First-principles data

| Compound | Symmetry | System | Functional | Remark | Surface energy [J/m2] |
|---|---|---|---|---|---|
| (10-10)-oriented trigonal Zr2N surface | P-3m1, #164 | t_film = 14.1 Å | PBEsol | - | 2.4 |
| (10-10)-oriented hexagonal GaScO3 surface | P63/mmc, #194 | t_film = 8.6 Å | SevenNet-0 (machine-learned potential) | - | 0.7 |
| (110)-oriented monoclinic MoTa3N4 surface | P2/m, #10 | t_film = 10.0 Å | HISS | doubtful: it includes the strain energy of another functional's geometry | 2.5 |
| Rh3Ni | I4/mmm | (100) surface, 7.4 Å film | r2SCAN | doubtful | 2.6 |
| (101)-oriented rutile-type tungsten dioxide surface | - | t_film = 9.4 Å | PBEsol | - | 1.3 |
| BiAlO3 | Pcca | (001) surface, 19.6 Å film | LDA | doubtful: it includes the strain energy of another functional's geometry | 1.7 |
| (10-10)-oriented hexagonal IrMn5 surface | P-62m, #189 | t_film = 11.3 Å | PBEsol | - | 3.6 |
| (0001)-oriented trigonal Pd2PtFe9 surface | P-3m1, #164 | t_film = 6.4 Å | MACE-MPA-0 (machine-learned potential) | - | 1.7 |